Simulation summary

When the neutral point defect V_Ag in NiAgCu6 [Pm, #6] (32-atom cell, from the pure elements) is calculated with r²SCAN+rVV10 (remark: doubtful: it includes the strain energy of another functional's geometry), the formation energy is 0.73 eV.
When the point defect Ca_Mg (site 1 of 5) in Mg12PdIn3 [P4/mmm, #123] (8.33% Ca) is calculated with SCAN+rVV10, the density of states within about 0.4 eV of the Fermi level is 0.402 states/eV per atom.